DFT results

[r2SCAN molecular dynamics] a-HfO2, initially bare, with O swapped for 2 Br at 2.5 nm⁻², recoil ejection of HfBr from the surface, outward-normal kick to the whole HfBr group incl. shared ligands, 3 Hf-O, 3 Hf-Br and 1 Br-Hf bonds to the surface, Hf 1.62 Å below the highest atom, 1.19 nm² cell, 0 K, one trajectory, 20.29 eV recoil, departing fragment = kicked atoms plus ligands that stayed on them, minus any that broke away (remark: a learned potential made the glass): decelerating force on the departing fragment at 132.77 fs = 3.47 eV/Å, decelerating force on the departing fragment at 168.73 fs = 0.73 eV/Å, decelerating force on the departing fragment at 207.73 fs = 0.82 eV/Å, decelerating force on the departing fragment at 249.72 fs = 1.26 eV/Å